Computed values

amorphous InGaZnO4, O atom (bonded to 2 Ga and 2 Zn; 3.72 Å from the defect) at an O vacancy (charge +2; the missing O was bonded to 1 In, 1 Ga and 1 Zn; nearest metals Ga at 2.3 Å, In at 2.5 Å, Zn at 2.7 Å, Ga at 2.7 Å and Ga at 3.2 Å) / HSE06 on r2SCAN geometries (remark: such values missed their lab check; a learned potential made the glass; the sign means little, as η is near 1) / quadrupole coupling C_Q of ¹⁷O: -3.50 MHz